Calculated properties

[DFT-r2SCAN] Pt8Sn (I4/mmm), +1.6% biaxial strain in the (110) plane, other dimensions held: density of states within about 0.2 eV of the Fermi energy = 1.014 states/eV per atom, mean in-plane stress σ∥ (positive = tensile) = 7.617 GPa